Within a search for surface states (r²SCAN+rVV10), SbSiTe₃ (R3̄) is found to have a calculated energy depth to which empty surface states extend into the bandgap of 0.00 eV, a calculated extent of occupied surface states into the band gap of 0.00 eV and a calculated total extent of surface states into the band gap of 0.00 eV.